DFT results

La$_3$Al$_4$Ge$_6$ (space group P$\bar{3}$m1, No. 164) by r2SCAN meta-GGA → maximum ρλ over the transport axes 267 ×10⁻¹⁶ Ω m²
C$_{10}$H$_{14}$B$_2$Cl$_4$CuN$_2$O$_4$ (space group P$\bar{1}$, No. 2) by r2SCAN+rVV10 → first-neighbor distance r(Cu–Cl) 2.24 Å